Computed values

* Zr6FeZn (space group I4/mmm): r²SCAN field gradient Vzz (Fe) -1.43 ×10²¹ V/m², field gradient's asymmetry (Fe) 0.00, field gradient Vzz (Zn) -1.38 ×10²¹ V/m², field gradient's asymmetry (Zn) 0.00, quadrupole coupling size (Zn) 4.06 MHz, highest NQR line (Zn) 1.22 MHz